DFT results

Compound & Space group & Case & Functional & Remark & Effective activation energy of Mo vacancy diffusion along the c axis at 300 °C (formation + migration) [eV] & Arrhenius activation energy of D$_c$ for the Mo antisite-vacancy pair at 300 °C, including defect formation and migration [eV] & Arrhenius activation energy of D$_c$ for the Si antisite-vacancy pair at 300 °C, including defect formation and migration [eV] & Q$_{2V}$,eff (∥ c, 300 °C), E$_f$,2V + E$_m$,2V [eV] & Effective activation energy of Mo interstitial diffusion along the c axis at 300 °C (formation + migration) [eV] & Effective activation energy of Si interstitial diffusion along the c axis at 300 °C (formation + migration) [eV] \\
\hline
MoSi$_2$ & I4/mmm, #139 & 0.2 at.% excess Mo & RPBE + dilute-defect thermodynamics & the same calculation in r2SCAN missed its lab check on diffusion in compounds; a lower path may exist; may not be converged with the cell's size & 11.63 & 2.92 & 17.83 & 9.44 & 7.99 & 8.58 \\